DFT results

Formula & Space group & Case & Functional & Remark & Result \\
\hline
β-Si$_{3}$N$_{4}$ & P6$_{3}$/m, no. 176 & O$_{\mathrm{N}}$–O$_{\mathrm{i}}$, on the N site with 3 Si neighbours at a mean 1.74 Å, net spin 1 μB at charge -2 and 0 μB at charge -3 & HSE06 & one charge is never the lowest (negative U); such values missed their lab check & reorganisation energy λ for q = -2, starting at the q = -3 equilibrium geometry 1.80 eV; reorganisation energy λ for q = -3, starting at the q = -2 equilibrium geometry 1.73 eV \\
α-cristobalite SiO2(101) with 4.9 single silanols per nm² & - & reaction O-Cu(hfac)* + H2 → O-CuH* + Hhfac (co-reactant's ligand exchange; following O-H* + Cu(hfac)2 → O-Cu(hfac)* + Hhfac; the grafted Cu is bonded to one O of the surface), 1.63 nm² cell & r2SCAN+rVV10 & not checked against measurements & binding energy before reaction (negative if bound) -0.22 eV; reaction energy ΔE, separated reactants → separated products 1.55 eV; reaction energy from separated reactants to adsorbed products, before desorption 0.84 eV; energy required to desorb the gaseous product 0.71 eV \\
pristine palladium (111) substrate & - & Cl atom (in Cl3Si; bonded to Si, and to Pd of the surface) of reacted SiHCl3 (split into Cl3Si (on Pd) and H (on Pd)), coverage 0.95 per nm² & r2SCAN on r2SCAN+rVV10 geometries & other products may be lower & Bader charge on Cl in the ground state -0.61 e; Bader charge on Cl in the core-hole state, including the charge of the hole -0.05 e; number of electrons gained by the adsorbate on core-hole formation from Bader analysis, which overestimates the charge transfer 0.60 \\
As_Ga near the pseudomorphic In$_{0.5}$Ga$_{0.5}$As/InP(001) heterointerface & - & 8.1 Å into the In0.5Ga0.5As from interface 1, at a site bonded to 4 As & HSE06 & one site in one model; this method missed its lab check & disproportionation energy U_eff for 2 D^q → D^(q+1) + D^(q−1), q = +1 0.28 eV \\
an extra Cl atom in amorphous Ti35Si22N43 & - & in one cell, at the most stable site, with nearby atoms Ti 2.45, Ti 2.55, Ti 2.61, Ti 2.70 Å away, without zero-point energy & RPBE on rescaled r2SCAN geometries & not checked against measurements; a site's energy may be too low, if the glass itself settled; a most stable site has a host atom moved to another place, and a lower one may have been missed; a learned potential made the glass & energy of solution per solute atom at the most favorable site with respect to gas-phase Cl$_{2}$ -0.74 eV \\
WN & Pm-3m, no. 221 & O bound to the W vacancy, O next to 3 W, host N displaced off the lattice sites, including the vacancy's formation, O taken from O2 gas, removed W referred to the pure element & RPBE on rescaled r2SCAN geometries & not checked against measurements & heat of solution without zero-point correction -0.02 eV; ZPE-corrected solution energy (ZPE from r2SCAN) 0.02 eV \\
fluorinated hexagonal wurtzite (P6_3mc) ZnO(10-10) with 11.9 F/nm² & - & ligand transfer F* + B(OCH3)3 → OCH3* + BF(OCH3)2, which hands OCH3 to a top Zn atom (originally bonded to 4 F and 1 O), 1.34 nm² cell & r2SCAN+rVV10 & this method missed its lab check on barriers; a higher saddle may lie on the way; a lower path may exist; the saddle covers only a later part of the step; the surface is metastable, as it has a lower form & transition-state energy relative to the separated reactants -0.70 eV \\
amorphous InGaZnO4 with 6.9 OH per nm² & - & band of the Al-Cl stretch of Cl bonded to Al (one mode per cell) at the reacting site before the step O-H* + O-AlCl2* → (O)2AlCl* + HCl (earlier: AlCl3 monomer binds at O-H and loses Cl as HCl), 1.2 nm² cell & GGA-PBEsol & such values missed their lab check in r2SCAN+rVV10; one small patch, and a learned potential made the glass; other bonds also changed, which the equation doesn't show & ω$_{harm}$ 525 cm-1 \\
non-crystalline In–Ga–Zn oxide with [In]:[Ga]:[Zn] = 1:4:1 & - & O atom (bonded to 3 In at 2.03 to 2.22 Å), defect-free, quenched sample 4 & r²SCAN & such values missed their lab check; a learned potential made the glass & C_Q (e²qQ/h) of ¹⁷O 3.83 MHz; quadrupolar asymmetry parameter η$_{Q}$ 0.88 \\
pristine (111) facet of Ni & - & ordered monolayer of the phosphonic acid C11H23O3P (R-PO(OH)2 → RPO3H* + ½ H2, R = undec-10-enyl), 3.85 molecules per nm², 1 per cell & r2SCAN+rVV10 on rev-vdW-DF2 geometries & this kind of calculation missed its lab check; such changes were mostly too negative & work function change upon coating -0.79 eV \\
HfAl$_{2}$O$_{5}$ glass & - & one Ne atom, at one cell's bottleneck, in a ring of 3 Al, 1 Hf and 4 O atoms, centred 2.01 Å from the nearest atom of the undisturbed glass, closest contact Ne to O 2.18 Å & r2SCAN+rVV10 & not checked against measurements; a learned potential made the glass; bonds of the glass change & activation energy of permeability (peak of the lowest-barrier path across the glass, gas-phase reference) 2.34 eV; migration barrier from the lowest-energy site to the highest saddle point on the most favorable path through the glass 2.15 eV; ZPE correction to the activation energy of permeation 0.05 eV \\
vapor-phase conversion of In(CH$_{3}$)$_{3}$ and TiCl$_{4}$ into In(CH$_{3}$)$_{2}$Cl and Ti(CH$_{3}$)Cl$_{3}$ by exchange of ligands & - & - & ωB97X-D3(BJ) & - & activation entropy on the singlet pathway, T = 298 K, p = 1 bar, separated-reactant reference -183.1 J/(mol K); zero-point term in the enthalpy of activation for the singlet pathway, referenced to separated reactants 5.6 kJ/mol \\